Formula  Space group  System  Functional  Remark  Result
MgZnO2  C2/m  +3% biaxial strain in the (001) plane, other dimensions held  PET-MAD-S 1.6 (machine-learned potential)  -  strain-induced change in total energy 19.77 meV/atom; mean in-plane stress (negative in compression) 10.28 GPa
RbKTiCl6  #216  under uniaxial strain of +1% in the [001] direction, other dimensions fixed  PET-OMAD-S (machine-learned potential)  -  strain-induced change in total energy 0.172 meV/atom; uniaxial normal stress (compression negative) 0.206 GPa
Ni2GeSi  Pmc21  +1.5% biaxial strain in the (001) plane  SevenNet-l3i5 (machine-learned potential)  -  strain-induced change in total energy 2.349 meV/atom; mean in-plane stress (negative in compression) 1.968 GPa
Ta2NbSi6  #21  uniaxial strain ∥ [010]: -1.2%  PET-MAD-S 1.6 (machine-learned potential)  -  strain-induced change in total energy 2.029 meV/atom; uniaxial normal stress (compression negative) -3.817 GPa
Tl2MnCoBr6  P-3m1  +2.25% biaxial strain in the (0001) plane, other dimensions held  PET-OMat-S (machine-learned potential)  -  strain-induced change in total energy 2.671 meV/atom; mean in-plane stress (negative in compression) 0.558 GPa
CdZnTe2  #160  (0001)-plane biaxial strain: -4.5%  SevenNet-0+D3(BJ) (machine-learned potential)  -  strain-induced change in total energy 26.58 meV/atom; mean in-plane stress (negative in compression) -3.086 GPa
orthorhombic silver aluminate  -  +2.4% (010) biaxial strain, out-of-plane dimension fixed  PBEsol  -  strain-induced change in total energy 10.47 meV/atom; mean in-plane stress (negative in compression) 5.649 GPa
Bi2Te  P-3m1  +1.5% biaxial strain in the (0001) plane  PBE  -  strain-induced change in total energy 1.934 meV/atom; mean in-plane stress (negative in compression) 0.518 GPa
tetragonal strontium molybdate  -  under uniaxial strain of +3% in the [001] direction, other dimensions fixed  PBE  -  strain-induced change in total energy 3.256 meV/atom; uniaxial normal stress (compression negative) 2.520 GPa
SnGeS4  #10  strained +6.75% in shear between [010] and [001]  LDA  doubtful: it includes the strain energy of another functional's geometry  strain-induced change in total energy 14.46 meV/atom
InGaAlP3  #156  +3% (0001) biaxial strain, out-of-plane dimension fixed  PET-OMat-S (machine-learned potential)  -  strain-induced change in total energy 20.46 meV/atom; mean in-plane stress (negative in compression) 4.522 GPa
Ge7Si3  #160  (10-10)-plane biaxial strain: +0.8%  Tersoff (force field)  -  strain-induced change in total energy 1.567 meV/atom; mean in-plane stress (negative in compression) 1.419 GPa